Within GGA-PBE, Tb3Ni7B2 [P6_3/mmc] is found to have a cell volume per atom of 13.3 A^3/atom.

Ti3AlC [Pm-3m] was studied in revPBE, where its DOS within ~0.2 eV of EF equals 0.620 states/eV per atom.

CoCu3 [Pmmm] (+1% biaxial strain in the (001) plane) was studied in SevenNet-l3i5 (machine-learned potential), where its cell volume per atom equals 11.7 A^3/atom.

Within GGA-PBEsol, MgCdSSe [P3m1] (remark: doubtful) is found to have an orientationally averaged electronic relative permittivity εr,∞ of 5.683 and a static refractive index n(0) averaged over directions of 2.384.